wz-CdSe (P6_3mc) with 1.39% I substitution on the Se sublattice, 2.4×10²⁰ cm⁻³, neutral impurity centers of point symmetry 3m, periodically repeated, lattice vectors from the r2SCAN+rVV10 pristine crystal
functional: DFT-r2SCAN
remark: not checked against measurements
average distance from I to its nearest neighbors: 3.004 Å
distance from I to its closest neighboring atom: 2.996 Å
largest first-shell I–neighbor separation: 3.027 Å
displacement Δr of I relative to the host lattice site: 0.02 Å
average bond length of the replaced host atom before doping: 2.642 Å

heavily doped InGaZnO4 (R3m) in which 1.4×10²¹ iodine atoms per cm³ replace 2.78% of the oxygen atoms, crystal with Ga and Zn in separate layers, periodic array of neutral dopants, site beside 1 Ga and 3 Zn, at the undoped r2SCAN lattice, site symmetry m
functional: DFT-r2SCAN
remark: not checked against measurements; the cell's shape limits the site symmetry
average distance from I to its nearest neighbors: 2.553 Å
distance from I to its closest neighboring atom: 2.537 Å
largest first-shell I–neighbor separation: 2.597 Å
displacement Δr of I relative to the host lattice site: 0.36 Å
average bond length of the replaced host atom before doping: 1.988 Å